Calculations on a 2D sheet of GeSb2Se2Te2 (isotropic in-plane strain of +1.2%) with DFT-PBEsol (remark: doubtful) yield an E_vac − E_CBM of 4.08 eV.

With HSE03, we obtain for a 2D sheet of Hf3SnSSe7 an E_vac − E_CBM of 5.42 eV.